Calculated properties

orthorhombic intermetallic Tm$_{2}$Ni$_{2}$Al (Immm) by HSE06 → net spin moment 0.8 μB per atom
tetragonal intermetallic VCo$_{4}$Al$_{5}$ (P4/mmm), neutral cobalt vacancy (site 2 of 2), supercell size: 40 atoms by PBEsol → DOS near E$_{F}$ (about ±0.4 eV) 0.523 states/eV per atom
cubic magnesium silicide (Mg$_{2}$Si) (Fm$\bar{3}$m), (311) face, film thickness 17.2 Å by HSE12s (remark: doubtful: it includes the strain energy of another functional's geometry) → surface energy per unit area 1.3 J m⁻²
TiWCoPt (Pmmm), Ir substituting for Pt, 1 in 8 by SevenNet-l3i5 (machine-learned potential) (remark: doubtful: it relaxed to a cell whose proportions differ from the given one's by over 8%) → ΔE$_{sub}$ 0.2 eV
trigonal hafnium zirconium nitride Hf$_{2}$Zr$_{3}$N$_{4}$ (10$\bar{1}$0) surface (P$\bar{3}$m1), film thickness 5.6 Å by r2SCAN+SOC → DOS near E$_{F}$ (about ±0.2 eV) 0.708 states/eV per atom
Ta2O5 (Cmmm), Mo substituting for Ta, 25% Mo by MGGAC → total magnetization of the cell 1.003 μB, largest single-site spin moment (m$_{max}$) 0.868 μB
orthorhombic indium tin molybdenum oxide In$_{2}$SnMoO$_{8}$ (100) surface (Cmmm), film thickness 10.0 Å by r2SCAN → workfunction 7.6 eV
NbSi2C3 (Imm2) by HSE06 → theoretical band-gap energy 0.0 eV